First-principles data

compound  space group  case  theory  remark  phonon thermal conductivity at 300 K including only the defect's force-constant perturbation and not its mass [W/m·K]
zinc-blende GaAs  F-43m  interstitial B, charge +1, no free-carrier scattering, 1e20 defects/cm³  PBEsol (partly with r²SCAN force constants) + T-matrix and Boltzmann transport  the same calculation in r2SCAN missed its lab check on dopants that give free carriers; the defect's scattering is probably a little low; from a small supercell, whose images affect the defect strongly  18.8